{"compound": "atomic Cl adsorbed on TiN(111), with a full layer of O in the places of the next N, and H on one O in three", "system": "adsorbate surface density 1.08 × 10¹⁸ m⁻²", "method": "RPBE", "remark": "an idealized termination; a bond of the surface opens", "shortest bond from adsorbate Cl to surface Ti [Å]": 2.26}
{"compound": "atomic Cl adsorbed on bare C54-TiSi2(001)", "system": "adsorbate surface density 0.64 × 10¹⁸ m⁻²", "method": "RPBE", "remark": "the clean slab may have lower forms; the thin slab distorts; the surface is metastable, as it has a lower form; a bond of the surface opens", "shortest bond from adsorbate Cl to surface Ti [Å]": 2.50}